Computed values

According to r2SCAN meta-GGA, C in the symmetric tilt Σ3(111)/[1-10] GB of fcc Rh (best interstitial site found, one segregated atom per 0.75 nm² of boundary plane) (remark: this method missed its lab check) has a segregation energy from interstitial solution in bulk rhodium (negative when the solute is bound) of 0.00 eV. According to DFT (PBEsol), O at the coincidence interface of Rh(111) with N-terminated TiN(111) (one solute atom per 1.00 nm², matched at 16:13 surface cells, rotated by 13.9°, TiN strained by -0.4% and -0.4%) (remark: not checked against measurements; an idealized interface, with no sites tried inside the TiN) has an E_seg,min (from a bulk Rh interstitial site, negative if bound) of -1.27 eV.